r²SCAN run on monoclinic hafnium oxide in #14, calcium–tin complex (CaHf–SnHf), charge -2 (remark: such values missed their lab check) finished: initial-state O 1s binding-energy shift from the perfect crystal (one atom 4.3 Å from the defect's centre) = -0.82 eV
r²SCAN run on monoclinic zirconia, aluminum–carbon complex (AlZr–CO), charge +1, on the O site with 3 Zr at 2.05 to 2.16 Å (remark: such values missed their lab check) finished: initial-state O 1s binding-energy shift from the perfect crystal (mean over 2 atoms 3.1 Å from the defect's centre) = 0.28 eV, initial-state O 1s binding-energy shift from the perfect crystal (one atom 3.4 Å from the defect's centre, the lower in value of 2 sorts there) = 0.09 eV, initial-state O 1s binding-energy shift from the perfect crystal (one atom 3.4 Å from the defect's centre, the higher in value of 2 sorts there) = 0.29 eV, initial-state O 1s binding-energy shift from the perfect crystal (one atom 3.5 Å from the defect's centre) = 0.46 eV, initial-state O 1s binding-energy shift from the perfect crystal (one atom 4.3 Å from the defect's centre) = 0.13 eV, initial-state O 1s binding-energy shift from the perfect crystal (one atom 5.3 Å from the defect's centre) = 0.45 eV